1. GeAs (space group R-3m): r2SCAN+rVV10 reflectance (450 nm) 44 %, reflectance (550 nm) 39 %, reflectance (633 nm) 40 %, reflectance (650 nm) 40 %
2. Fe4Ir (space group I4/m): DFT-r2SCAN reflectance (450 nm) 51 %, reflectance (550 nm) 54 %, reflectance (633 nm) 57 %, reflectance (650 nm) 58 %